We ran DFT (r2SCAN) on ThAu₂Ge₂ (I4/mmm) and found that its resistivity–mean free path product along the worst axis is 27.0 ×10⁻¹⁶ Ω m².
When Sr₂RhCu₆Zn (C2/m) is calculated with DFT (r2SCAN), the resistivity–mean free path product along the worst axis is 38.2 ×10⁻¹⁶ Ω m².
We ran DFT (r2SCAN) on Sr₅Ga₃ (I4/mcm) and found that its resistivity–mean free path product along the worst axis is 61.5 ×10⁻¹⁶ Ω m² and its degree of transport spin polarisation is 26 %.
When Ba₆Pt₂AgAu (R3) is calculated with DFT (r2SCAN), the resistivity–mean free path product along the worst axis is 65.9 ×10⁻¹⁶ Ω m².
We ran DFT (r2SCAN) on Ca₈Rh₃Pt₂ (Cmmm) and found that its resistivity–mean free path product along the worst axis is 32.0 ×10⁻¹⁶ Ω m².
When CaPdGaSn (R3m) is calculated with DFT (r2SCAN), the resistivity–mean free path product along the worst axis is 23.0 ×10⁻¹⁶ Ω m².
When YZrFe₂Ge₂C (Cm) is calculated with DFT (r2SCAN), the resistivity–mean free path product along the worst axis is 35.6 ×10⁻¹⁶ Ω m².
We ran DFT (r2SCAN) on Zr₂S₃ (C2/m) and found that its resistivity–mean free path product along the worst axis is 24.6 ×10⁻¹⁶ Ω m².
We ran DFT (r2SCAN) on Mo₃NiB₃ (Cmcm) and found that its resistivity–mean free path product along the worst axis is 15.5 ×10⁻¹⁶ Ω m².
We ran r2SCAN+U on La4NiFe3O12 (P-1) and found that its resistivity–mean free path product along the worst axis is 166 ×10⁻¹⁶ Ω m² and its degree of transport spin polarisation is 100 %.
We ran DFT (r2SCAN) on Pt₄Cu₃Ga₂ (C2/m) and found that its resistivity–mean free path product along the worst axis is 24.2 ×10⁻¹⁶ Ω m².
When Sc₂Ir₃Ga₅ (Cmc2₁) is calculated with DFT (r2SCAN), the resistivity–mean free path product along the worst axis is 64.0 ×10⁻¹⁶ Ω m².
We ran DFT (r2SCAN) on Sc₆As₂S (C2/m) and found that its resistivity–mean free path product along the worst axis is 75.1 ×10⁻¹⁶ Ω m².
When SrPd₃P (P4/nmm) is calculated with DFT (r2SCAN), the resistivity–mean free path product along the worst axis is 22.8 ×10⁻¹⁶ Ω m².
We ran DFT (r2SCAN) on Ni₂PdPt (Cmmm) and found that its resistivity–mean free path product along the worst axis is 8.65 ×10⁻¹⁶ Ω m² and its degree of transport spin polarisation is 23 %.
We ran DFT (r2SCAN) on MoCrGa (I4mm) and found that its resistivity–mean free path product along the worst axis is 52.2 ×10⁻¹⁶ Ω m².
When Ti₈Mo₂Os (C2/m) is calculated with DFT (r2SCAN), the resistivity–mean free path product along the worst axis is 17.5 ×10⁻¹⁶ Ω m².
When ZrZn2Ga3 (Cmmm) is calculated with DFT (r2SCAN), the resistivity–mean free path product along the worst axis is 20.8 ×10⁻¹⁶ Ω m².
We ran DFT (r2SCAN) on YAg₂Zn (Cmcm) and found that its resistivity–mean free path product along the worst axis is 13.7 ×10⁻¹⁶ Ω m².
When NiCr₃(PO₄)₆ (P1) is calculated with r2SCAN+U, the resistivity–mean free path product along the worst axis is 344 ×10⁻¹⁶ Ω m² and the degree of transport spin polarisation is 100 %.
When MnTiTe₄ (P2/m) is calculated with r2SCAN+rVV10, the resistivity–mean free path product along the worst axis is 51.4 ×10⁻¹⁶ Ω m² and the degree of transport spin polarisation is 39 %.
When V3Cr2Ga3 (Imm2) is calculated with DFT (r2SCAN), the resistivity–mean free path product along the worst axis is 253 ×10⁻¹⁶ Ω m² and the degree of transport spin polarisation is 56 %.
When Cu₆Au₅Si (Immm) is calculated with DFT (r2SCAN), the resistivity–mean free path product along the worst axis is 16.7 ×10⁻¹⁶ Ω m².
When TiGaGe (Cmcm) is calculated with DFT (r2SCAN), the resistivity–mean free path product along the worst axis is 17.0 ×10⁻¹⁶ Ω m².